First-principles data

Formula & Symmetry & Case & Functional & Result \\
\hline
Hf$_7$TiO$_{16}$ & P1 & holes & HSE06 + SOC & thermopower at room temperature for a doping level of 1e+18 cm⁻³ 617 μV/K; thermopower at room temperature for a doping level of 1e+19 cm⁻³ 421 μV/K; thermopower at room temperature for a doping level of 1e+20 cm⁻³ 238 μV/K; thermopower at room temperature for a doping level of 1e+21 cm⁻³ 110 μV/K \\
CuPtTeO6 & C2/c & at 600 K & r²SCAN & κ$_L$ ∥ a (within one 100 nm grain) 4.4 W/m-K; b-axis lattice thermal conductivity of a single 100 nm grain 4.7 W/m-K; lattice thermal conductivity along the c axis within a single 100 nm grain 2.1 W/m-K \\
CaAl2Si2 & P-3m1 & - & r²SCAN & mean on-site interatomic force constant (IFC) for Ca 68 N/m; mean on-site interatomic force constant (IFC) for Al 121 N/m; mean on-site interatomic force constant (IFC) for Si 145 N/m \\
Rb$_3$W$_2$Cl$_9$ & P6$_3$/mmc & - & r²SCAN+U+rVV10 & single-axis rms displacement u$_{rms}$ (Rb, 298 K) 0.178 Å; single-axis rms displacement u$_{rms}$ (W, 298 K) 0.125 Å; single-axis rms displacement u$_{rms}$ (Cl, 298 K) 0.161 Å \\